Task: estimate the HSE result for Ti substituting for Ag (TiAg) in alpha-AgGaO2 (space group R-3m, #166) (1 in 7) (remark: doubtful: it includes the strain energy of another functional's geometry).
Answer: substitution energy -1.2 eV